Task: estimate the HSE06 result for the N_Si–H complex near the Si(001)/Si₄O₅N₂ interface (2.1 Å deep in Si, measured from interface 1) (remark: one site in one model; includes a wider rearrangement of the stack; the passivant doesn't stay bonded at the defect; not checked against measurements).
Answer: binding energy (positive if bound) relative to interstitial H 5.5 Å into the Si (Fermi level at the VBM of Si) 0.94 eV, binding energy (positive if bound) relative to interstitial H 5.5 Å into the Si (Fermi level at mid-gap of Si) 2.07 eV and binding energy (positive if bound) relative to interstitial H 5.5 Å into the Si (Fermi level at the CBM of Si) 2.46 eV